* Zr on W's site in amorphous W50Si20N30, mean over sites: RPBE on r2SCAN geometries (remark: not checked against measurements; a learned potential made the glass; some hops differ from the host atom's; sites were chosen for an easy hop of the host's atom) attractive interaction energy with a neighbouring W vacancy (negative if repulsive) 0.70 eV
* Si on W's site in amorphous W39Si23N38, mean over sites: PBEsol on r2SCAN geometries (remark: not checked against measurements; a learned potential made the glass; only 2 sites gave a value; sites were chosen for an easy hop of the host's atom) attractive interaction energy with a neighbouring W vacancy (negative if repulsive) 0.03 eV, activation energy of the vacancy hop relative to that of W itself (difference in barriers minus vacancy binding) -0.52 eV